Simulation summary

PBEsol run on rhombohedral RhYH6 (R-3m), under uniaxial strain of -3% in the [0001] direction finished: volume = 7.8 Å³ per atom
r2SCAN+D3(BJ) run on tetragonal MoNb7 (P4/mmm), (110) in-plane biaxial strain of -1.5% finished: volume = 17.2 Å³ per atom
HSE06 run on orthorhombic MgPbS2 (Pmmn), in the BaMgS2 lattice finished: calculated bandgap = 2.09 eV
MS-B86bl run on monoclinic Al4CuRu (C2/m), under uniaxial strain of -3% in the [100] direction finished: near-Fermi-level density of states (DOS, window half-width ≈ 0.2 eV) = 0.199 states/eV per atom